Task: estimate the rev-vdW-DF2 result for the reaction CCCCC* → CCCC* + C* on Ir(111).
Answer: C-C distance in the transition state (breaking bond) 2.06 Å, magnitude of the transition state's imaginary frequency (rigid slab) 375 cm-1, net Bader charge on the adsorbate in the transition state -1.15 e and zero-point correction to the forward barrier -0.06 eV

Task: estimate the rev-vdW-DF2 result for CH3C(C)CHCC* → CH3C(C)CHC* + C* on O-precovered Ru(0001) (11.8 O/nm²) (in-plane cell area 1.02 nm²).
Answer: C-C distance in the transition state (breaking bond) 2.05 Å, magnitude of the transition state's imaginary frequency (rigid slab) 380 cm-1, net Bader charge on the adsorbate in the transition state -0.78 e and zero-point correction to the forward barrier -0.07 eV